When the O interstitial at the SiO2/Si0.5Ge0.5(001) interface (Si0.5Ge0.5 strained to Si) (0.8 Å into the Si0.5Ge0.5 from interface 2, 2 Si neighbours at charge 0, 2 Si at charge -2) is calculated with HSE06 (remark: one site in one model; one charge is only metastable; the defect moves or rebonds away from this site; not converged with the cell's size; its depth differs with its charge; this method missed its lab check), the transition level above valence band of amorphous SiO2 (0/-2) is 6.50 eV and the transition level below conduction band of amorphous SiO2 (0/-2) is 0.97 eV.

When an O vacancy near the interface of amorphous La2O3 on amorphous SiO2 (4.4 Å into the amorphous SiO2 from interface 1, at a site bonded to 2 Si) is calculated with HSE06 (remark: one site in one model; includes a wider rearrangement of the stack; not converged with the cell's size; an unsure charge correction; this method missed its lab check), the transition level above valence band of amorphous SiO2 (+1/0) is 4.47 eV and the transition level below conduction band of amorphous SiO2 (+1/0) is 3.00 eV.

We ran HSE06 on a near-interface V_O in the nitrided-SiO2-on-Si(001) system (2-coordinated site (all Si) in amorphous SiO2, 2.7 Å away from interface 1) (remark: one site in one model; one charge is only metastable; this method missed its lab check) and found that its transition level above valence band of amorphous SiO2 (+2/0) is 2.40 eV, its transition level below conduction band of amorphous SiO2 (+2/0) is 5.07 eV, its transition level above valence band of Si (+1/0) is -1.59 eV, its transition level below conduction band of Si (+1/0) is 2.72 eV, its transition level above valence band of amorphous SiO2 (+1/0) is 2.21 eV and its transition level below conduction band of amorphous SiO2 (+1/0) is 5.26 eV.

When V_Ge near the SiO2/Ge(001) interface (3.4 Å into Ge from interface 1, 4-fold Ge-coordinated site) is calculated with HSE06 (remark: one site in one model; one charge is only metastable; a nearby site is lower; a lower state of another sort isn't counted; not converged with the cell's size; this method missed its lab check), the transition level above valence band of amorphous SiO2 (0/-1) is 3.33 eV and the transition level below conduction band of amorphous SiO2 (0/-1) is 4.15 eV.